First-principles data

| compound | space group | system | method | remark | formation energy [eV] |
|---|---|---|---|---|---|
| scheelite-type CaSeO₄ | - | neutral point defect V_Ca, 24-atom host supercell, chemical potentials taken from the elemental phases | DFT-LDA | doubtful: it includes the strain energy of another functional's geometry | 11.58 |
| cubic Laves phase MgCu₂ | - | neutral point defect V_Cu, 24-atom supercell, Mg-rich conditions | DFT (PBEsol) | doubtful: it includes the strain energy of another functional's geometry | 1.37 |
| TaMoS₂Se₂ | #187 | neutral point defect V_S, 24-atom host supercell, chemical potentials taken from the elemental phases | PBE+D3(BJ) | - | 3.23 |
| Cd₃S₂Se | #156 | neutral point defect V_S (site 2 of 2), 24-atom host supercell, chemical potentials taken from the elemental phases | DFT (PBE) | - | 2.67 |